{"formula": "monoclinic Ti3MoSi3Ge", "sg": "#6", "xc": "GGA-PBE", "density [g/cm³]": 5.467, "mean distance to the nearest neighbour [Å]": 2.495, "lattice constant a [Å]": 5.019, "lattice constant b [Å]": 3.631, "lattice constant c [Å]": 7.049, "β of the conventional cell [°]": 110.4}
{"formula": "HfTi3O8", "sg": "C2/m", "case": "+0.75% uniaxial strain along [001]", "xc": "GGA-PBE", "lattice constant a [Å]": 9.337, "lattice constant b [Å]": 6.074, "lattice constant c [Å]": 4.743, "density [g/cm³]": 5.558, "mean distance to the nearest neighbour [Å]": 1.974, "shortest distance from Ti to its first shell of neighbours [Å]": 1.951}